DFT results

* BaBi7Ti6O24 in P1: r²SCAN ⟨q_Bader⟩(Ba) 1.59 e, ⟨q_Bader⟩(Bi) 2.01 e, ⟨q_Bader⟩(Ti) 2.30 e, ⟨q_Bader⟩(O) -1.23 e
* SrFeAl11 in C2/m: r²SCAN B0 77 GPa
* CaBiMgO4 in Imma: r²SCAN real relative permittivity (n² − k²) at 633 nm 3.7, optical dielectric constant (imaginary part, 633 nm) 0.02
* L12 Pd3Sn in Pm-3m: r²SCAN Im ε_inter at ħω = 3 eV 12, Im ε_inter at ħω = 5 eV 5.7
* V(CO3)2 (vanadium(IV) carbonate) in P21/c: r²SCAN+U magnetization 0.12 T
* Sr3Ca2Bi4 in P21/c: r²SCAN shifted to the HSE06 gap + SOC RI at 589 nm (vibration direction 24° from a) 3.67, refractive index nb at 589 nm 3.91, n (λ = 589 nm, E at 46° to c) 3.88
* Sb2O2(SO4) in P21212: r²SCAN+rVV10 G-modulus 18.5 GPa, Young's modulus 45.7 GPa, transverse contraction ratio 0.24, density 4.60 g/cm³, bulk modulus of elasticity 27.1 GPa, Ranganathan–Ostoja-Starzewski anisotropy index 1.3; vs lab value: Sb2O2(SO4) (phase not stated): density = 4.9 g/cm³
* MgPSeS2 in C2/m: r²SCAN+rVV10 mh* (2° from a) 0.64 m_0, hole mass along the b-axis 0.80 m_0, hole effective mass at 2 degrees from the direction perpendicular to the ab plane 8.0 m_0
* Ba2CmReO6 in Fm-3m: r²SCAN n(Ba 5p) per atom summed over filled states 5.9, EF-referenced center of mass of the occupied Ba 5p partial DOS -13.45 eV, Cm 6d orbital occupancy per atom 1.3, centroid of the occupied Cm 6d PDOS (EF = 0) -4.81 eV, Cm 5f orbital occupancy per atom 7.2, centroid of the occupied Cm 5f PDOS (EF = 0) -2.08 eV
* BaMg4In in Cmcm: r²SCAN Im ε_inter at ħω = 3 eV 9.0, Im ε_inter at ħω = 5 eV 2.4
* Ag2CdCl5 in Cmcm: r²SCAN+rVV10 formation energy -0.88 eV per atom
* Ta3AlB8 in P6/mmm: r²SCAN shortest B–B distance 1.76 angstrom, nearest-neighbour bond length d(Al–B) 2.39 angstrom, nearest-neighbour bond length d(Ta–B) 2.40 angstrom
* Cs2K5O2Br3 in I4/mmm: r²SCAN+rVV10 hydrostatic pressure coefficient of the energy gap 68.7 meV/GPa, computed band-gap deformation potential dE_g/d ln V -1.27 eV, computed volume deformation potential of the minimum direct band gap -1.27 eV, bulk modulus of elasticity 18.4 GPa
* Ba2Sr(PO4)2 in R-3m: r²SCAN + SOC magnitude of the valence-band spin splitting 0.00 meV, valence-band spin-splitting strength αv 0.00 eV Å, spin splitting of the conduction band 0.00 meV, k-linear conduction-band spin-splitting coefficient 0.00 eV Å
* BaPd6Ga4 in P-6m2: r²SCAN nearest-neighbour bond length d(Pd–Ga) 2.55 angstrom, nearest-neighbour bond length d(Ba–Pd) 3.29 angstrom
* Cs2CeCu2Se4 in C2/m: r²SCAN+rVV10 formation energy -1.29 eV per atom